Simulation summary

formula; system; method; remark; result
a shorted capacitor of polar (Pca21) Hf0.5Zr0.5O2 (001) between Ti-ended TiN(111) electrodes; 8 cation planes thick, ordered alloy, rock-salt TiN strained to fit the film, abrupt single-domain model, polarization counted from cubic fluorite, with 1/2 O added for each outermost cation at its top interface, polarized toward the top interface; r2SCAN+rVV10; not checked against measurements; "polarization along the film normal for the mid-film structure at zero electric field, with respect to cubic fluorite 50.3 μC/cm2; electric displacement field at the center of the film 49.1 μC/cm2; through-thickness strain in the middle of the film relative to bulk strained to the same in-plane lattice 0.0 %; bulk value of the average out-of-plane cation–anion polar shift 0.29 Å"
Cu/o-HfO2/Cu stack in short circuit ((001)-oriented Pca2_1 film, (111)-oriented metal); 8-cation-layer monodomain film, abrupt interfaces, face-centered cubic copper strained to match, cubic fluorite as the polarization reference; r2SCAN+rVV10; "not checked against measurements; the electrode is strained by up to 5.3%"; "polarization along the film normal for the mid-film structure at zero electric field, with respect to cubic fluorite 59.0 μC/cm2; electric displacement field at the center of the film 59.7 μC/cm2; through-thickness strain in the middle of the film relative to bulk strained to the same in-plane lattice -0.3 %"
a shorted capacitor of wurtzite AlN (0001) between Ti-ended TiN(111) electrodes; 12 cation planes thick, rock-salt TiN strained to fit the film, abrupt single-domain model; r2SCAN+rVV10; not checked against measurements; "zero-field OOP polarization of the mid-film geometry (layered-hexagonal ref.) 135.8 μC/cm2; through-thickness strain in the middle of the film relative to bulk strained to the same in-plane lattice 0.0 %; bulk value of the average out-of-plane cation–anion polar shift 0.59 Å"
Rh/o-Hf0.5Zr0.5O2/Rh stack in short circuit ((001)-oriented Pca2_1 film, (110)-oriented metal); film thickness 8 cation planes, chemically ordered alloy, face-centered cubic rhodium strained in-plane to match the film, atomically sharp interfaces, single-domain state, P measured from cubic fluorite; r2SCAN+rVV10; not checked against measurements; "polarization along the film normal for the mid-film structure at zero electric field, with respect to cubic fluorite 58.5 μC/cm2; electric displacement field at the center of the film 58.7 μC/cm2; through-thickness strain in the middle of the film relative to bulk strained to the same in-plane lattice -0.3 %; bulk value of the average out-of-plane cation–anion polar shift 0.29 Å"
a shorted capacitor of wurtzite AlN (0001) between Ni(110) electrodes; 8 cation planes thick, fcc Ni strained to fit the film, abrupt single-domain model; r2SCAN+rVV10; not checked against measurements; "zero-field OOP polarization of the mid-film geometry (layered-hexagonal ref.) 133.4 μC/cm2; electric displacement field at the center of the film 131.8 μC/cm2; through-thickness strain in the middle of the film relative to bulk strained to the same in-plane lattice -0.1 %; bulk value of the average out-of-plane cation–anion polar shift 0.59 Å"
a shorted capacitor of wurtzite AlN (0001) between Au(111) electrodes; 8 cation planes thick, fcc Au strained to fit the film, abrupt single-domain model; r2SCAN+rVV10; "not checked against measurements; the electrode is strained by up to 6.6%"; "zero-field OOP polarization of the mid-film geometry (layered-hexagonal ref.) 132.0 μC/cm2; electric displacement field at the center of the film 129.3 μC/cm2; through-thickness strain in the middle of the film relative to bulk strained to the same in-plane lattice -0.3 %"
Ru/o-Hf0.5Zr0.5O2/Ru stack in short circuit ((111)-oriented Pca2_1 film, (0001)-oriented metal); film thickness 6 cation planes, ordered cation arrangement, misfit strain taken up by hcp Ru, sharp interfaces, no domain walls, P measured from cubic fluorite, N-rich upper interface (+1/2 per outermost cation), P toward the lower interface; r2SCAN+rVV10; not checked against measurements; "polarization along the film normal for the mid-film structure at zero electric field, with respect to cubic fluorite 30.7 μC/cm2; electric displacement field at the center of the film 30.4 μC/cm2; through-thickness strain in the middle of the film relative to bulk strained to the same in-plane lattice 0.0 %; bulk value of the average out-of-plane cation–anion polar shift 0.17 Å"
a shorted capacitor of tetragonal (P4mm) PbTiO3 (001) between Pt(001) electrodes; 16 cation planes thick, ending in TiO2 below and PbO above, fcc Pt strained to fit the film, abrupt single-domain model, polarized away from the top interface; r2SCAN+rVV10; "not checked against measurements; a band edge is near the Fermi level in r2SCAN+rVV10, so carriers may spill into the film"; "out-of-plane zero-field polarization of the structure at the film center 73.0 μC/cm2; electric displacement field at the center of the film 70.9 μC/cm2"
metal–ferroelectric–metal stack (P4mm BaTiO3 (001) film, RuAl (001) electrodes with Ru termination, short-circuited); 16 cation planes thick, ending in TiO2 below and BaO above, CsCl-type RuAl strained to fit the film, abrupt single-domain model, polarized away from the top interface; r2SCAN+rVV10; "not checked against measurements; the electrode is strained by up to 5.9%; carriers spilled into the film in r2SCAN+rVV10, so barriers and fields reflect a pinned band edge, not the interface"; "out-of-plane zero-field polarization of the structure at the film center 33.2 μC/cm2; electric displacement field at the center of the film 33.3 μC/cm2"
shorted MIM capacitor with a wurtzite Al0.67Sc0.33N(0001) dielectric and Pt(111) electrodes; 8 cation planes thick, ordered alloy with zigzag chains of the rarer cation, fcc Pt strained to fit the film, abrupt single-domain model, with Al in place of all the outermost cations at its top interface, polarized toward the top interface; r2SCAN+rVV10; not checked against measurements; "zero-field OOP polarization of the mid-film geometry (layered-hexagonal ref.) 105.9 μC/cm2; electric displacement field at the center of the film 106.4 μC/cm2; through-thickness strain in the middle of the film relative to bulk strained to the same in-plane lattice 0.0 %; bulk value of the average out-of-plane cation–anion polar shift 0.50 Å"
a shorted capacitor of polar (Pca21) Hf0.5Zr0.5O2 (001) between W(110) electrodes; 8 cation planes thick, ordered alloy, bcc W strained to fit the film, abrupt single-domain model, polarization counted from cubic fluorite, with 1/2 O added for each outermost cation at its top interface, polarized toward the top interface; r2SCAN+rVV10; not checked against measurements; "polarization along the film normal for the mid-film structure at zero electric field, with respect to cubic fluorite 53.9 μC/cm2; electric displacement field at the center of the film 53.6 μC/cm2; through-thickness strain in the middle of the film relative to bulk strained to the same in-plane lattice -0.1 %; bulk value of the average out-of-plane cation–anion polar shift 0.29 Å"
a shorted capacitor of polar (Pca21) Hf0.5Zr0.5O2 (111) between Ni(111) electrodes; 6 cation planes thick, ordered alloy, fcc Ni strained to fit the film, abrupt single-domain model, polarization counted from cubic fluorite; r2SCAN+rVV10; not checked against measurements; "polarization along the film normal for the mid-film structure at zero electric field, with respect to cubic fluorite 32.8 μC/cm2; electric displacement field at the center of the film 33.2 μC/cm2; through-thickness strain in the middle of the film relative to bulk strained to the same in-plane lattice 0.0 %; bulk value of the average out-of-plane cation–anion polar shift 0.17 Å"
short-circuited TaC(111)/HfO2(001)/TaC(111) capacitor with a polar Pca2_1 film and Ta-terminated electrodes; d = 8 cation planes, B1-phase TaC strained to be commensurate with the film, one domain, abrupt junctions, P referred to the cubic fluorite parent phase; r2SCAN+rVV10; not checked against measurements; "polarization along the film normal for the mid-film structure at zero electric field, with respect to cubic fluorite 60.4 μC/cm2; electric displacement field at the center of the film 62.0 μC/cm2; through-thickness strain in the middle of the film relative to bulk strained to the same in-plane lattice -0.3 %; bulk value of the average out-of-plane cation–anion polar shift 0.29 Å"
Mo/o-Hf0.5Zr0.5O2/Mo stack in short circuit ((001)-oriented Pca2_1 film, (110)-oriented metal); bcc Mo strained to fit an ordered-alloy film of 8 cation layers, sharp interfaces, single domain, P defined relative to cubic fluorite, top-electrode interface with 100% La substitution in the outermost cation layer and 1/2 O removed per substituent, poled toward the top electrode; r2SCAN+rVV10; not checked against measurements; "polarization along the film normal for the mid-film structure at zero electric field, with respect to cubic fluorite 52.9 μC/cm2; electric displacement field at the center of the film 52.7 μC/cm2; through-thickness strain in the middle of the film relative to bulk strained to the same in-plane lattice 0.1 %; bulk value of the average out-of-plane cation–anion polar shift 0.29 Å"
Au/o-Hf0.5Zr0.5O2/Au stack in short circuit ((001)-oriented Pca2_1 film, (111)-oriented metal); film thickness 8 cation planes, chemically ordered alloy, face-centered cubic gold strained in-plane to match the film, atomically sharp interfaces, single-domain state, P measured from cubic fluorite; r2SCAN+rVV10; "not checked against measurements; an electrode reconstructed"; "polarization along the film normal for the mid-film structure at zero electric field, with respect to cubic fluorite 55.9 μC/cm2; electric displacement field at the center of the film 55.9 μC/cm2; through-thickness strain in the middle of the film relative to bulk strained to the same in-plane lattice -0.4 %"
a shorted capacitor of polar (Pca21) Hf0.5Zr0.5O2 (001) between Si-ended CoSi2(001) electrodes; 12 cation planes thick, ordered alloy, fluorite-type CoSi2 strained to fit the film, abrupt single-domain model, polarization counted from cubic fluorite; r2SCAN+rVV10; "not checked against measurements; the electrode is strained by up to 5.1%"; "polarization along the film normal for the mid-film structure at zero electric field, with respect to cubic fluorite 55.0 μC/cm2; electric displacement field at the center of the film 54.9 μC/cm2; through-thickness strain in the middle of the film relative to bulk strained to the same in-plane lattice 0.0 %"